ordered Hf₀.₅Ti₀.₅SiO₄ (I4̄m2) (+2.4% equibiaxial strain in (001)) was studied in DFT-PBE (remark: doubtful), where its E_strain equals 11.42 meV per atom. ordered CsPbBr₂.₅I₀.₅ (Cmmm) (-0.8% equibiaxial strain in (010)) was studied in DFT-PBEsol, where its E_strain equals 0.988 meV per atom and its avg. in-plane stress (+ = tension) equals -0.446 GPa. CrS2 (Fd-3m) (+3% biaxial strain in the (001) plane, other dimensions held) was studied in PET-OMat-S (machine-learned potential), where its E_strain equals 8.533 meV per atom and its avg. in-plane stress (+ = tension) equals 2.253 GPa. Within PET-MAD-S 1.6 (machine-learned potential), D022 VAl3 (I4/mmm) (+3.6% biaxial strain in the (001) plane, other dimensions held) is found to have an E_strain of 38.24 meV per atom and an avg. in-plane stress (+ = tension) of 10.94 GPa. sodium ferrite (C2/m) (uniaxial strain ε = -2% along [001]) was studied in DFT-r2SCAN (remark: doubtful), where its E_strain equals 2.656 meV per atom and its uniaxial tensile stress (negative in compression) equals -4.158 GPa. S₄Se₂Sn₃ (Cm) (-2.25% biaxial strain parallel to (001), zero out-of-plane strain) was studied in PET-OMAD-S+D3(BJ) (machine-learned potential), where its E_strain equals 11.95 meV per atom and its avg. in-plane stress (+ = tension) equals -4.078 GPa. ordered Ga₁.₅Al₀.₅O₃ (Cm) (uniaxial strain ε = -0.75% along [001]) was studied in GFN1-xTB (tight binding), where its E_strain equals 0.359 meV per atom and its uniaxial tensile stress (negative in compression) equals -1.374 GPa. Within PET-MAD-S 1.6 (machine-learned potential), ordered Hf₀.₂₅Zr₀.₂₅Ti₀.₅O₂ (C222) (+4.5% biaxial strain parallel to (001), zero out-of-plane strain) is found to have an E_strain of 57.16 meV per atom and an avg. in-plane stress (+ = tension) of 14.85 GPa.